Calculated properties

hexagonal scandium aluminum oxide (Sc<sub>3</sub>AlO) (No. 194) | r2SCAN | μ_0M_s: 0.16 T | electron spin polarisation at ε<sub>F</sub>: -19 %
orthorhombic Ni-Cu-In compound Ni<sub>5</sub>CuIn<sub>2</sub> (No. 55) | r2SCAN | PDOS(E<sub>F</sub>) of nickel 3d orbitals per eV per atom of Ni: 0.81 | PDOS(E<sub>F</sub>) of copper 3d orbitals per eV per atom of Cu: 0.11 | PDOS(E<sub>F</sub>) of indium 5s orbitals per eV per atom of In: 0.11 | PDOS(E<sub>F</sub>) of indium 5p orbitals per eV per atom of In: 0.13
orthorhombic scandium gallium silicide (ScGaSi) (No. 63) | r2SCAN | PDOS(E<sub>F</sub>) of scandium 3d orbitals per eV per atom of Sc: 0.76 | PDOS(E<sub>F</sub>) of gallium 4s orbitals per eV per atom of Ga: 0.045 | PDOS(E<sub>F</sub>) of gallium 4p orbitals per eV per atom of Ga: 0.40 | PDOS(E<sub>F</sub>) of silicon 3p orbitals per eV per atom of Si: 0.17
Nb2CoPt (P4/mmm) | r2SCAN | shortest Nb–Co distance: 2.79 Å | shortest Nb–Pt distance: 2.79 Å
tetragonal strontium iridium gallium boride (SrIr<sub>2</sub>Ga<sub>2</sub>B) (No. 123) | r2SCAN | electronic DOS at the Fermi energy: 0.48 per eV per atom
hexagonal sodium manganese selenide (Na<sub>6</sub>MnSe<sub>4</sub>) (No. 186) | r2SCAN+rVV10 | modulus of rigidity (G): 11.9 GPa | Young modulus: 31.4 GPa | Poisson ratio: 0.32 | mass per unit volume: 3.15 g/cc | modulus of hydrostatic compression: 28.9 GPa | A<sub>U</sub>: 0.09
orthorhombic Nb-Mn-Fe compound NbMnFe (No. 74) | r2SCAN | magnetization M: 0.00 μ_B/atom
spinel tricobalt tetraselenide (No. 227) | r2SCAN | single-crystal elastic constant C11: 146 GPa | single-crystal elastic constant C12: 61.1 GPa | single-crystal elastic constant C44: 54.7 GPa
monoclinic HfZrTiNi<sub>4</sub>As<sub>4</sub> (No. 6) | r2SCAN | ΔE<sub>f</sub>: -0.81 eV atom⁻¹
rhombohedral La-Au compound La<sub>2</sub>Au<sub>17</sub> (No. 166) | r2SCAN | spectral reflectance R(λ) at 450 nm: 48 % | spectral reflectance R(λ) at 550 nm: 53 % | spectral reflectance R(λ) at 633 nm: 64 % | spectral reflectance R(λ) at 650 nm: 65 %
hexagonal indium tantalum sulfide (InTa<sub>3</sub>S<sub>6</sub>) (No. 193) | r2SCAN | mean atomic volume: 23.0 Å3/atom
triclinic Ca<sub>2</sub>La<sub>2</sub>MgTi<sub>3</sub>O<sub>12</sub> (No. 1) | r2SCAN shifted to the HSE06 gap | direct optical absorption onset E<sub>onset</sub> at 1 μm⁻¹: 4.25 eV | calculated onset–gap separation (E<sub>onset</sub> − E<sub>gap</sub>): 0.44 eV | direct optical absorption onset E<sub>onset</sub> at 10 μm⁻¹: 4.61 eV | coefficient of direct absorption for 589 nm light: 0.00 per μm | ideal PCE at 0.5 μm absorber thickness (direct transitions only): 0.0 %
cubic cesium cadmium tin chloride (Cs<sub>2</sub>CdSnCl<sub>6</sub>) (No. 225) | r2SCAN+rVV10 | Sn 5p orbital occupancy per atom: 1.4 | Cl 3p orbital occupancy per atom: 5.6 | occupied Cl 3p band center relative to the valence band maximum: -2.90 eV
trigonal barium indium protactinium oxide (Ba<sub>3</sub>In<sub>2</sub>PaO<sub>9</sub>) (No. 164) | r2SCAN | local magnetic moment on Pa: 0.04 μ_B
orthorhombic erbium zirconium sulfide (Er<sub>2</sub>ZrS<sub>5</sub>) (No. 62) | HSE06 (remark: 4f levels left out) | calculated direct band gap: 2.07 eV
Li2TlScCl6 (R-3) | r2SCAN+rVV10 | mean atomic volume: 26.0 Å3/atom